First-principles data

β-Si3N4(10-10) with 4.5 NH2 and 4.5 NH per nm², etch step (*N)2SiF2 + HF(g) → (*N)SiF3 + *NH (HF breaking the Si-N back bond; once the site has reacted with 1 HF), 1.32 nm² cell
functional: r2SCAN+rVV10
remark: not checked against measurements; other bonds change too
ΔE_rxn (separated reactants → product, best site found): -1.26 eV

otherwise H-covered 3C-SiC(001)-2×1, reaction H(g) + SiH2Cl* → SiH2* + HCl(g) (abstraction by a radical) at a surface Si atom, a neighbouring Si bears H, 1.52 nm² cell
functional: rev-vdW-DF2//r2SCAN+rVV10
remark: r2SCAN+rVV10 missed its lab check on barriers
ΔE‡ (from the adsorbed state): 0.31 eV
apparent barrier referenced to separated reactants: 0.23 eV
reverse reaction barrier relative to the adsorbed product state: 0.42 eV
Ea,overall incl. desorption (largest energy increase from any state to a later one): 0.31 eV

C (Fd-3m), Pd on C's site, net spin 2 μB at charge 0 and 3 μB at charge -1
functional: r2SCAN
remark: the spin is unsure; such barriers missed their lab check, and real ones can be far lower
Marcus activation energy for electron capture by the defect in charge state 0: 1.86 eV

hydroxylated (-111) surface of monoclinic ZrO2 with 4.5 bridging OH groups per nm², surface Zr atom (bonded to 6 O, and to O of the adsorbate; 1.3 Å below the adsorbate-free surface's top heavy atom) beside intact adsorbed SiMe3(OEt), surface concentration Γ = 0.75 nm⁻²
functional: HSE06 ΔSCF on r2SCAN+rVV10 geometries
remark: its lab check passed, but had no case like this; a bond of the surface opens; less sure for a transition metal in a compound
Zr 3d5/2 binding energy shift relative to the substrate peak: 0.46 eV

bare β-Ga2O3(010), ordered monolayer of the sulfonic acid C8H18O3S (R-SO3H → RSO3* + H*, R = octyl, H* on a surface anion), molecular coverage 4.37 nm⁻², 3 per periodic cell
functional: BEEF-vdW on rev-vdW-DF2 geometries
remark: this kind of calculation missed its lab check; such changes were mostly too negative
vacuum level shift ΔE_vac on coating, excluding band bending: -1.14 eV

AlN(10-10) with OH on every surface Al and H on every surface N, one per atom, reaction O-H* + Si2Cl6 → O-Si(SiCl3)Cl2* + HCl (first ligand exchange; SiCl3 = trichlorosilyl), surface supercell of 0.93 nm²
functional: r2SCAN+rVV10
ZPE contribution to the surface reaction barrier Ea, referenced to the adsorbed reactant: 0.01 eV
ZPE correction to the transition state energy, referenced to the separated reactants: 0.03 eV
zero-point correction to E_ads before reaction: 0.02 eV
ZPE correction to the reaction energy, separated reactants → separated products: -0.10 eV

surface reaction Al(CH3)2Cl(a) → Al(CH3)Cl(a) + CH3(a) on Al-terminated Al3Ti(110) with Br preadsorbed at 8.6 atoms nm⁻², A = 1.4 nm²
functional: optB88-vdW//rev-vdW-DF2
remark: the same calculation in rev-vdW-DF2 missed its lab check on clean surfaces' barriers; the surface itself rearranges; the layer rearranges into a lower form than its reference; the layer has a lower arrangement that the search missed; counts from the reactant's rearranged layer; the top may be too high, as its layer is in a higher form than the reactant's; may include a further rebuilding of the surface; a lower path, on which other bonds change too, may exist; only an estimate, as no saddle converged
activation energy from the adsorbed reactant: 4.74 eV

monoclinic hafnia, Ti_Hf-Sr_Hf complex, global-minimum configuration found for each charge state
functional: HSE06
remark: not checked against measurements
minimum principal component of the elastic dipole tensor, charge state -2, Fermi level at the valence band maximum (positive for expansion): 6.5 eV
elastic dipole P_mid (intermediate eigenvalue, positive for outward expansion of the crystal), charge -2, EF = VBM: 11.1 eV
elastic dipole tensor, max. principal value (q = -2, EF at VBM, > 0 for expansion): 25.5 eV

a-InGaZnO (In:Ga:Zn = 3:2:1), Ga atom (bonded to 4 O; 3.07 Å from the defect) at an O vacancy holding one H (charge +1; as H on metal; the missing O was bonded to 2 In and 1 Ga; nearest metals In at 1.9 Å, In at 2.1 Å, Ga at 2.7 Å, Ga at 3.1 Å and Ga at 3.4 Å)
functional: HSE06 on r2SCAN geometries
remark: such values missed their lab check; a learned potential made the glass
⁷¹Ga QCC (C_Q): -22.5 MHz

atomic S on the Si-terminated C49-TiSi2(021) surface, axes a < c < b, 1.2 S atoms/nm², most stable site
functional: r2SCAN+rVV10 on rescaled rev-vdW-DF2 geometries
remark: the same calculation in rev-vdW-DF2 missed its lab check on pure metals; the real surface would probably be partly covered by its own adatoms
energy of adsorption per S atom from H2S gas with release of H2 gas (negative for an exothermic process): -1.93 eV

rutile TiO2 (P42/mnm), Cr on Ti's site, charge +1, spin 1/2, about C1 symmetry, nucleus: O with 1 Cr at 1.91 Å and 2 Ti at 1.96 to 1.99 Å, 1.91 Å from the atom with the most spin
functional: HSE06
integrated p spin density inside the atomic PAW sphere: -0.009 electrons

amorphous In-Ga-Zn oxide (In:Ga:Zn = 2:1:3), O atom (neighbours Zn at 1.96 Å (which has 4 O), In at 2.07 Å (5 O), In at 2.16 Å (5 O), In at 2.37 Å (6 O)), defect-free, quenched sample 6, 1 eV broadening, energy scale calibrated to ZnO's measured peak
functional: LAK with a full core hole on r2SCAN geometries
remark: not checked against measurements; a learned potential made the glass
maximum cross-section σ_max of the 1st of 4 O K-edge absorption peaks: 0.80 Mb
maximum cross-section σ_max of O K-edge absorption peak 2 of 4: 0.68 Mb
σ_peak (O K-edge XAS, peak 3 of 4): 0.79 Mb
O K-edge XAS peak cross-section (peak 4 of 4): 0.38 Mb